DFT results

## CpMo(CO)2(allyl) + SiH2Cl2 → CpMo(CO)2H + SiHCl2CH2CHCH2 exchange in the gas phase
ωB97M-V//ωB97X-D3(BJ) results
Eckart tunneling correction factor for the highest transition state at 100 °C: 1.1
Eckart tunneling correction factor for the highest transition state at 200 °C: 1
Eckart tunneling correction factor for the highest transition state at 300 °C: 1
Eckart tunneling correction factor for the highest transition state at 400 °C: 1

## rhombohedral LaAlO3 (space group R-3c), Mg on Al's site next to N on O's site, charge +2, C1 symmetry, further mode above the host's phonon bands: the 3rd highest of 3, largest on an O with 2 Al and 3 La as neighbours
r²SCAN results
harmonic vibrational frequency: 809 cm^-1

## SiO2(101) surface (α-cristobalite) bearing 4.9 OH/nm² as single silanols, reaction O-Y(MeCp)2* + O3 → O-Y(MeCp)(MeCpO3)* (oxidant's insertion; following O-H* + Y(MeCp)3 → O-Y(MeCp)2* + MeCpH; the grafted Y is bonded to one O and one OH of the surface), 1.63 nm² simulation cell
HSE06-D3(BJ)//r²SCAN+rVV10 results
remark: not checked against measurements; an electron probably moves on adsorption; its electronic state is in doubt; the surface has already gained unpaired spins
reactant adsorption energy (negative if bound): -0.50 eV

## pristine Si(001)(2×1), gain peak (mostly the Ge-H stretch of GeH2 bonded to Ge) in the infrared difference spectrum (after less before, reacting groups only, field normal to the surface, 20 cm-1 line width) of the step Ge2H6(g) → Ge2H5* + H* (at the two atoms of one dimer (bare Si and bare Ge)), slab model with a cell area of 2.4 nm²
r²SCAN+rVV10 results
remark: the product may have lower forms
harmonic frequency: 2068 cm^-1

## amorphous indium gallium zinc oxide with an atomic ratio of In:Ga:Zn = 2:3:1, Ga atom (bonded to 5 O; to 6 O without the defect; 2.52 Å from the defect) at an O vacancy holding two H (charge 0; as two H on metals; the missing O was bonded to 1 In and 2 Ga; nearest metals Ga at 2.0 Å, In at 2.1 Å, Ga at 2.5 Å, In at 3.0 Å and Ga at 3.4 Å)
LAK on r²SCAN geometries results
remark: such values missed their lab check; a learned potential made the glass
C_Q(⁷¹Ga): 19.5 MHz

## adsorbate-free Ru(0001), band of the bend of CH bonded to two C and Co (mixed with the C-C stretch of CH bonded to two C and Co; the highest in wavenumber of 6 such; 2 modes per cell) at the reacting site after the step CoCp(CO)2 → Co(C5H5)(CO)* + CO*, slab model with a cell area of 1.0 nm²
r²SCAN+rVV10 results
remark: not checked against measurements; the product may have lower forms
integrated IR absorption intensity per cell, polarised along the surface normal: 0.2 km/mol

## molybdenite (MoS2) (space group P63/mmc), S vacancy defect (Vac_{S}), μ_tot(q = 0) = 0 μB, μ_tot(q = -1) = 1 μB
HSE06 results
remark: may be a broken-symmetry spin state; such values missed their lab check
reorganization energy in charge state 0, from the optimized geometry of charge state -1: 0.09 eV
Huang–Rhys factor on the q = 0 potential energy surface, starting from the q = -1 structure: 4.2
effective harmonic phonon energy of the q = 0 potential energy curve in the 0/-1 configuration coordinate diagram: 21 meV
reorganization energy in charge state -1, from the optimized geometry of charge state 0: 0.09 eV
Huang–Rhys factor on the q = -1 potential energy surface, starting from the q = 0 structure: 4.4
effective harmonic phonon energy of the q = -1 potential energy curve in the 0/-1 configuration coordinate diagram: 21 meV

## amorphous indium gallium zinc oxide with an atomic ratio of In:Ga:Zn = 2:1:3, O atom (bonded to 3 In and 1 Ga; 3.93 Å from the defect) at interstitial H (charge -1; as a hydroxyl; nearest metals Zn at 2.4 Å, Ga at 2.4 Å, Zn at 2.4 Å, Zn at 2.7 Å and Ga at 3.1 Å)
HSE06 on r²SCAN geometries results
remark: such values missed their lab check; a learned potential made the glass; it may ionize in a larger cell; metals trap two of the electrons, and in HSE06 such forms are almost never as stable as charge +1
nuclear quadrupole coupling constant C_Q of ¹⁷O: -1.98 MHz